DFT results

RbTlZnSiTe4 [I222] | hybrid DFT (HSE06) | formation energy from the elements -0.5 eV atom⁻¹
strontium lead selenide SrPb3Se4 [Pm-3m] | r²SCAN+rVV10 | formation energy from the elements -1.1 eV atom⁻¹
lithium platinum phosphide Li2Pt3P [P4_132] | DFT (r2SCAN) | formation energy from the elements -0.8 eV atom⁻¹
Ti4VCN4 [I4/mmm] | DFT (r2SCAN) | formation energy from the elements -1.7 eV atom⁻¹
Be3H2F4 [C2] | r²SCAN+rVV10 | formation energy from the elements -2.3 eV atom⁻¹
silver indium selenide AgIn6Se7 [R-3] | DFT (PBEsol) | formation energy from the elements -0.4 eV atom⁻¹
lithium iron rhodium oxide Li2FeRhO4 [Imma] | r²SCAN+U | formation energy from the elements -1.7 eV atom⁻¹
tungsten molybdenum oxide WMoO6 [R3] | DFT (r2SCAN) | formation energy from the elements -2.2 eV atom⁻¹